formula, space group, case, theory, remark, result
Pb2HgO2Cl2, "C2/m, #12", -, hybrid DFT (HSE06), -, theoretical smallest direct gap 3.356 eV
SbSeCl, C2/m, -, PET-MAD-S 1.6+D3(BJ) (machine-learned potential), -, volume 27.3 Å³/atom
LaIrSn3, -, "thin film exposing the (100) face, about 10 Å thick, orientation given in the ordered crystal's axes, with germanium in place of the outermost tin", HSE12, -, work function 4.00 eV
Fe4Co, "Fmmm, #69", -, HSEsol, -, density of states within about 0.2 eV of the Fermi level 0.416 states/eV per atom; spin polarisation near the Fermi level -51.94 %; largest spin moment on one atom 2.994 μB
RbBaHgBi, F-43m, -, hybrid DFT (HSE06), -, lattice constant a 8.590 Å; density 6.626 g/cm³; mean distance to the nearest neighbour 3.720 Å; shortest distance between two atoms 3.720 Å
Mg2CdS2Se, "Cmc21, #36", "(010) slab, 3.6-Å-thick slab", DFT (r2SCAN), -, surface energy 0.42 J/m2
MnIrCoAl, "F-43m, #216", "(110) slab, 8.3-Å-thick slab", DFT-PBEsol, -, magnetic moment 1.01 μB/atom
Ti3Ru4Zn, "R-3m, #166", -, hybrid DFT (HSE06), -, density of states within about 0.2 eV of the Fermi level 0.452 states/eV per atom
Mn2CoZn, -, "thin film exposing the (110) face, approximately 8 Å thick", DFT (r2SCAN), doubtful, work function 4.39 eV
Mg4Pd5Au, "P4/mmm, #123", "(110) slab, 9.1-Å-thick slab", r²SCAN+rVV10, doubtful, density of states within about 0.2 eV of the Fermi level 0.354 states/eV per atom
CoNbGe2, P4/nmm, "(101) surface, 13.5 Å film", HSE03, -, density of states within about 0.2 eV of the Fermi level 0.419 states/eV per atom
MnRh5Cu2, "I4/mmm, #139", "(100) slab, 3.8-Å-thick slab", PBEsol+DMFT, -, largest lasting moment of a d shell in the paramagnet 3.822 μB; largest instantaneous moment of a d shell 3.959 μB